Calculated properties

With r2SCAN+rVV10, we obtain for a freestanding (111)-oriented brookite (Pbca) TiO2 film 4 cation layers thick (indexed with a = 9.2 Å, b = 5.4 Å, c = 5.1 Å, coverage of 7 H2O per 74 Å² on each surface) (remark: not checked against measurements) an average M–OH bond length for surface OH coordinated to 2 cations of 2.02 Å, a mean Bader charge of surface μ_2-OH of -0.62 e, a mean Bader charge on H2O at the surface with no bonds to cations of 0.01 e, a ⟨dM–H2O⟩ for 1-coordinate surface H2O of 2.20 Å and a mean net Bader charge of H2O attached to 1 cation at the surface of 0.02 e.